Simulation summary

Crystal	Symmetry	System	Theory	Remark	Result
transition state of the gas-phase ligand exchange MoH2Cp2 + AlCl3 → MoH2CpCl + AlCpCl2	-	S = 0 pathway, step 2 of 2	ωB97X-D3(BJ)	-	Mo–C distance (bond broken in the reaction) 3.83 Å; Mo-C Mayer bond order (bond broken by the reaction) 0.05; Al–Cl distance (bond broken in the reaction) 2.21 Å; Al-Cl Mayer bond order (bond broken by the reaction) 0.75; r(Mo–Cl) for the bond made in the reaction 2.47 Å; Mayer bond order (MBO) of the Mo–Cl bond created during the reaction 0.56
a-InZnO (In:Zn = 1:1)	-	Zn atom (bonded to 4 O at 1.90 to 2.01 Å), melt-quench model no. 4, without defects	LAK on r2SCAN geometries	such values missed their lab check; a learned potential made the glass	⁶⁷Zn quadrupole coupling C_Q (eQV_zz/h) 25.3 MHz
3-hexyne adsorbed on amorphous HfO2 with 6.7 OH per nm²	-	adsorbed as the whole molecule, 0.84 per square nanometre	RPBE-D3//r2SCAN+rVV10	not checked against measurements; one small patch, and a learned potential made the glass	adsorption energy E_ads (negative = exothermic) -0.91 eV
p(2×2) asymmetric-dimer structure of clean Si(100)	-	PH3 adsorbed, 1.18 nm² of surface per supercell	rev-vdW-DF2//r2SCAN+rVV10	this method missed its lab check on desorption	E_ads of the molecule (negative = bound) -1.13 eV
the reaction CH2NCH* + O* → CH2NC* + OH* on Cu(111)	-	-	optB88-vdW//rev-vdW-DF2	not checked against measurements	reaction energy with each species adsorbed separately -0.48 eV
H atom transfer from adsorbed SiH2 to the Si-terminated C54-TiSi2(111) surface, leaving SiH*	-	-	RPBE//rev-vdW-DF2	the surface itself rearranges	forward barrier Ea,fwd, referenced to the adsorbed reactant 0.54 eV
face-centered cubic Ag	-	vacancy (VAg), ground-state configuration along the migration path	r²SCAN	the same calculation in PBEsol missed its lab check	diagonal component of the isotropic elastic dipole tensor, P11 = P22 = P33 (positive for lattice expansion) -3.7 eV
Ti:ZrO2 in the antipolar Pbca phase, 6.25 cation% Ti	-	epitaxially strained to the (111) plane of the polar phase at -2% biaxial strain, in its own lowest-energy orientation, single Zr30Ti2O64 SQS	r2SCAN+rVV10	-	cell volume divided by the number of cation sites 32.65 Å³; half the trace of the in-plane stress tensor (tensile positive) -7.0 GPa
a-SiO2, surface OH number density = 4.1 per nm²	-	etch step (*O)3Si(OH) + HF(g) + NH3(g) → (*O)2SiF(OH) + *OH + NH3(g) (HF breaking the Si-O back bond, with NH3 as the proton's relay), at one SiO₄ unit with initial-state Si–O distances of 1.60, 1.63, 1.64 and 1.64 Å, lateral cell area 1.45 nm²	transition-state theory on r2SCAN+rVV10	this method missed its lab check on barriers; a higher saddle may lie on the way; one patch of a glass that a learned potential made; one site of one small amorphous model; the products lie above the transition state; the saddle covers only a later part of the step; the surface is metastable, as it has a lower form	log10(k/s⁻¹) from the adsorbed state at 25 °C -0.4; log10(k/s⁻¹) from the adsorbed state at 250 °C 5.2; log10(k/s⁻¹) from the adsorbed state at 600 °C 8.2
amorphous 2:3:1 indium-gallium-zinc oxide	-	In atom (neighbours O at 2.02, 2.06, 2.07 and 2.09 Å; nearest metal In at 3.19 Å; 2.45 Å from the defect) at an O vacancy (charge +1; the missing O was bonded to 2 In and 2 Ga; nearest metals Ga at 1.8 Å, Ga at 2.1 Å, In at 2.2 Å, In at 2.5 Å and Zn at 3.3 Å)	r²SCAN	not checked against measurements; a learned potential made the glass; this method's Ga and In couplings were 30 to 70% too small in two measured radicals; the isotropic part lacks core polarization; this form is never the stable one in HSE06	Fermi contact term for ¹¹⁵In 193 MHz; smallest-magnitude principal value of the ¹¹⁵In hyperfine tensor 182 MHz; ¹¹⁵In hyperfine interaction along the principal axis of second-strongest coupling 184 MHz; A_max(¹¹⁵In) (hyperfine principal value of largest magnitude) 213 MHz
the reaction ZrCl* → Zr* + Cl* on Si-terminated ZrSi2(021) (axes c < a < b)	-	-	harmonic transition-state theory on rev-vdW-DF2	this method missed its lab check on barriers	lg(k_fwd/s⁻¹) at 200 °C -1.9; lg(k_fwd/s⁻¹) at 300 °C 0.5; lg(k_fwd/s⁻¹) at 400 °C 2.3; 300 °C reverse rate constant per site at unit coverages, log10(k/s⁻¹) 6.9
amorphous In-Ga oxide (In:Ga = 2:1)	-	O atom (of a hydroxyl; neighbours In at 2.11 Å (which has 5 O), In at 2.25 Å (5 O), In at 2.31 Å (6 O); H at 0.989 Å; 0.99 Å from the defect) at interstitial H (charge +1; as a hydroxyl; nearest metals In at 2.5 Å, In at 2.6 Å, Ga at 2.6 Å, In at 2.6 Å and In at 2.7 Å)	r²SCAN	not checked against measurements; a learned potential made the glass; without the cell's charged background, about 0.2 eV higher per unit of positive charge; with the core hole its sign may differ	O 1s binding energy shift without final-state effects, relative to the O average in the defect-free film 1.32 eV; initial-state ΔBE(O 1s) vs. the same atom without the defect 1.77 eV
isolated Cr⁰–Y⁰ atom pair	-	lowest-energy state found, separate α and β spatial orbitals	scalar-relativistic r2SCAN	-	twice the total spin projection (2S_z) at 1.2 Å 1; twice the total spin projection (2S_z) at 1.3 Å 1; twice the total spin projection (2S_z) at 1.4 Å 1; twice the total spin projection (2S_z) at 1.5 Å 1; twice the total spin projection (2S_z) at 1.6 Å 3; twice the total spin projection (2S_z) at 1.8 Å 3
amorphous In2O3	-	In atom (bonded to 5 O at 2.04 to 2.36 Å), defect-free, quenched sample 1	r2SCAN with semicore states	such values missed their lab check, which had only other elements; a learned potential made the glass	quadrupole coupling constant C_Q of ¹¹⁵In -295 MHz
parallel bilayer of CdI2-type PbCl2 on InSe sliding from AbbA BcA to AbbA CaB stacking	-	bottom-up stacking notation, uppercase anions, strained into a commensurate 1×1 cell	rev-vdW-DF2	not checked against measurements; sensitive to the choice of valence shells	interlayer binding energy (in AbbA CaB stacking) 12.83 meV/Å²; sliding barrier (out of AbbA CaB stacking) 22.94 meV per unit cell; sliding barrier per area (out of AbbA CaB stacking) 1.575 meV/Å²; sliding barrier (out of AbbA BcA stacking) 14.85 meV per unit cell; peak interlayer shear stress (out of AbbA CaB stacking) 325 MPa
Ga1 In1 O4 Zn1	P2/m	Sn-vacancy pair (SnIn–VO), cation-ordered cell, In site with 6 O neighbours (mean In–O 2.19 Å), O site with 1 Ga + 3 In neighbours (mean 2.15 Å), total moment 0 μB at q = +3 and 1 μB at q = +2, metastable configuration at q = +2	HISS	one charge is never the lowest (negative U); the pair isn't bound at some charges; one vibration describes it poorly; from an extrapolated curve; such values missed their lab check	HR factor, q = +2, starting at the q = +3 geometry 45